Calculated properties

## C interstitial near the interface of SiO2 on the (0001) and (000-1) faces of 4H-SiC, model 3, 1.5 Å into the 4H-SiC from interface 1, the Si face, (0001), of 4H-SiC against SiO2, bonded to 2 C + 1 Si at charge +2, bonded to 1 C + 3 Si at charge -2
HSE06 results
remark: one site in one model; the defect moves or rebonds away from this site; its depth differs with its charge; this method missed its lab check; includes rebonding
E_vert(+2 → +1) − EV in 4H-SiC: 1.28 eV
reorganization energy in the final charge state, q = +2 → +1: 0.98 eV
total mass-weighted displacement, +2/+1: 13.7 amu^½ Å